YMn2GeC (space group Cmcm), spins ferromagnetic / optB86b-vdW / density of states within about 0.4 eV of the Fermi level 0.658 states/eV per atom / spin polarisation near the Fermi level -4.55 % / largest spin moment on one atom 1.362 μB
Ti2Rh5Ni2Al5 (space group P4mm) / rev-vdW-DF2 / density of states within about 0.4 eV of the Fermi level 0.588 states/eV per atom
C8Ta7Zr (space group P2/m, monoclinic), 7.5 GPa / rSCAN / density of states within about 0.4 eV of the Fermi level 0.295 states/eV per atom
Pb3HfNb2O9 (space group Cmmm), +0.5% biaxial strain in the (001) plane / r²SCAN / density of states within about 0.4 eV of the Fermi level 0.306 states/eV per atom / energy relative to the unstrained cell 0.727 meV/atom / mean in-plane stress, positive in tension 1.843 GPa
Mn5PbSeTe5 (space group P3m1, trigonal) / RPBE (remark: doubtful) / density of states within about 0.4 eV of the Fermi level 0.276 states/eV per atom / spin polarisation near the Fermi level -26.45 %
Ge2Ni3PtSi2 (space group Pm, monoclinic) / GGA-PBEsol / density of states within about 0.4 eV of the Fermi level 0.302 states/eV per atom
Mo2SSe7Sn2 (space group P3m1, trigonal), biaxially strained by -1.6% in the (11-20) plane / rev-vdW-DF2 / density of states within about 0.4 eV of the Fermi level 0.388 states/eV per atom / energy relative to the unstrained cell 3.278 meV/atom / mean in-plane stress, positive in tension -1.306 GPa
δ-Ni2Si / r²SCAN / density of states within about 0.4 eV of the Fermi level 0.399 states/eV per atom